Calculated properties

TaLaBa$_2$O$_6$(010) surface in #14, O termination above O and Ba$_2$LaTaO$_2$ | r2SCAN meta-GGA | offset of occupied surface levels above the VB edge: 0.20 eV | average surface stress (f$_{xx}$ + f$_{yy}$)/2 (positive in tension): 1.2 N/m
MgSiO$_3$ ilmenite(01$\bar{1}$2) surface, O termination above O and Mg | r2SCAN meta-GGA | offset of occupied surface levels above the VB edge: 0.72 eV | energy of the lowest unoccupied surface state below the CBM: 1.32 eV | average surface stress (f$_{xx}$ + f$_{yy}$)/2 (positive in tension): 1.5 N/m
BaCo(SeO3)2 in Pnma, (101) surface, ending in Ba over 2 O | r2SCAN+U | offset of occupied surface levels above the VB edge: 0.23 eV | energy of the lowest unoccupied surface state below the CBM: 0.17 eV | average surface stress (f$_{xx}$ + f$_{yy}$)/2 (positive in tension): 0.1 N/m
Ba$_2$P$_2$S$_6$(010) surface in #14, half a plane of S termination above half a plane of S and P | r2SCAN+rVV10 | offset of occupied surface levels above the VB edge: 0.24 eV | average surface stress (f$_{xx}$ + f$_{yy}$)/2 (positive in tension): -0.3 N/m
Ru$_2$BiBa$_3$O$_9$(001) surface in #15, half a plane of Bi termination above O | r2SCAN meta-GGA | offset of occupied surface levels above the VB edge: 0.19 eV | average surface stress (f$_{xx}$ + f$_{yy}$)/2 (positive in tension): 0.9 N/m
C$_{12}$H$_8$N$_4$S$_4$Zn(010) surface in #15, 2 S (out of C$_2$H$_2$S$_2$) termination above 2 C (out of C$_2$H$_2$), 2 N (out of ZnN$_2$), 2 S, Zn (out of ZnN$_2$), 2 H, 2 H (out of C$_2$H$_2$), 2 C, 2 C, 2 N, 2 C, C$_2$H$_2$ (out of C$_2$H$_2$S$_2$) and 2 H | r2SCAN+rVV10 | offset of occupied surface levels above the VB edge: 0.77 eV | average surface stress (f$_{xx}$ + f$_{yy}$)/2 (positive in tension): 0.0 N/m
LaAgSe$_2$O$_8$(010) surface in #2, O termination above O and AgO | r2SCAN meta-GGA | offset of occupied surface levels above the VB edge: 0.24 eV | average surface stress (f$_{xx}$ + f$_{yy}$)/2 (positive in tension): 1.0 N/m
MgLa$_2$O$_4$(001) surface in #64, half a plane of O termination above O | r2SCAN meta-GGA | offset of occupied surface levels above the VB edge: 0.33 eV | average surface stress (f$_{xx}$ + f$_{yy}$)/2 (positive in tension): 0.3 N/m
melilite-type ZnSr$_2$Ge$_2$O$_7$(101) surface, O (out of GeO) termination above Sr, O, O, Ge (out of GeO) and O | r2SCAN meta-GGA | offset of occupied surface levels above the VB edge: 0.45 eV | average surface stress (f$_{xx}$ + f$_{yy}$)/2 (positive in tension): 0.3 N/m
N-Nb2O5 in C2/m, (20-1) surface, ending in O (out of NbO) over Nb (out of NbO2), 2 O (out of NbO2), Nb (out of NbO) and 2 O | r2SCAN meta-GGA | offset of occupied surface levels above the VB edge: 0.19 eV | average surface stress (f$_{xx}$ + f$_{yy}$)/2 (positive in tension): 3.4 N/m
CaNb2O3(PO4)2 in C2/c, (010) surface, ending in 2 O over 2 O | r2SCAN meta-GGA | offset of occupied surface levels above the VB edge: 0.23 eV | average surface stress (f$_{xx}$ + f$_{yy}$)/2 (positive in tension): -0.3 N/m
BaCuSe$_2$O$_6$(100) surface in #15, O termination above Se | r2SCAN meta-GGA | offset of occupied surface levels above the VB edge: 0.14 eV | average surface stress (f$_{xx}$ + f$_{yy}$)/2 (positive in tension): 0.3 N/m
Os$_3$MnLa$_5$O$_{16}$(112) surface in #2, half a plane of O termination above O | r2SCAN+U | offset of occupied surface levels above the VB edge: 0.12 eV | average surface stress (f$_{xx}$ + f$_{yy}$)/2 (positive in tension): 0.9 N/m
AlBa$_2$SbO$_6$(311) surface in #225, half a plane of Sb termination above BaO$_3$ | r2SCAN meta-GGA | offset of occupied surface levels above the VB edge: 0.78 eV | average surface stress (f$_{xx}$ + f$_{yy}$)/2 (positive in tension): 0.9 N/m
C$_2$H$_{20}$CuLi$_2$N$_6$O$_{22}$P$_6$(001) surface in #2, H (out of LiH) termination above HN (out of HNO), H (out of CH), N, C (out of CH), O (out of HNO), H, Li (out of LiH) and HN | r2SCAN+rVV10 | offset of occupied surface levels above the VB edge: 0.15 eV | average surface stress (f$_{xx}$ + f$_{yy}$)/2 (positive in tension): -0.2 N/m
RuLiF$_6$(0001) surface in #148, half a plane of Li termination above 3 F | r2SCAN meta-GGA | offset of occupied surface levels above the VB edge: 0.32 eV | energy of the lowest unoccupied surface state below the CBM: 0.10 eV | average surface stress (f$_{xx}$ + f$_{yy}$)/2 (positive in tension): -0.1 N/m
Cs$_3$AsSe$_4$(001) surface in #62, Cs termination above Se, 2 Se, As and 2 Cs | r2SCAN+rVV10 | offset of occupied surface levels above the VB edge: 0.54 eV | average surface stress (f$_{xx}$ + f$_{yy}$)/2 (positive in tension): 0.3 N/m
ScCrO3 in Pnma, (100) surface, ending in 2 O over ScO | r2SCAN+U | offset of occupied surface levels above the VB edge: 0.28 eV | energy of the lowest unoccupied surface state below the CBM: 0.79 eV | average surface stress (f$_{xx}$ + f$_{yy}$)/2 (positive in tension): 0.7 N/m
UMnBa$_2$O$_6$(100) surface in #225, half a plane of Ba$_2$O$_2$ termination above MnUO$_4$ | r2SCAN+U | offset of occupied surface levels above the VB edge: 0.46 eV | average surface stress (f$_{xx}$ + f$_{yy}$)/2 (positive in tension): 0.8 N/m
C$_{10}$H$_4$O$_4$Pb(101) surface in #2, PbO termination above PbH$_8$C$_{19}$O$_5$ | r2SCAN+rVV10 | offset of occupied surface levels above the VB edge: 0.17 eV | average surface stress (f$_{xx}$ + f$_{yy}$)/2 (positive in tension): 0.0 N/m
GdZnAsO in P4/nmm, (101) surface, ending in As over ZnO | r2SCAN meta-GGA | offset of occupied surface levels above the VB edge: 0.27 eV | average surface stress (f$_{xx}$ + f$_{yy}$)/2 (positive in tension): 1.0 N/m
Al$_2$CaSe$_2$S$_2$(113) surface in #66, CaAl$_2$ termination above S | r2SCAN meta-GGA | offset of occupied surface levels above the VB edge: 0.37 eV | average surface stress (f$_{xx}$ + f$_{yy}$)/2 (positive in tension): -0.1 N/m
CdGeN2 in Pna21, (010) surface, ending in N over CdGe | r2SCAN meta-GGA | offset of occupied surface levels above the VB edge: 0.20 eV | average surface stress (f$_{xx}$ + f$_{yy}$)/2 (positive in tension): -0.2 N/m
BiCa$_4$NTe(103) surface in #63, BiCa4NTe termination above BiCa4NTe | r2SCAN+rVV10 | offset of occupied surface levels above the VB edge: 0.29 eV | energy of the lowest unoccupied surface state below the CBM: 0.14 eV | average surface stress (f$_{xx}$ + f$_{yy}$)/2 (positive in tension): 0.4 N/m